Crystal & Space group & Method & Hole mass (harmonic mean over directions) [m_e] \\
\hline
ordered K$_{0.5}$Rb$_{0.5}$SnI$_3$ & P4/mmm & PBE & 0.044 \\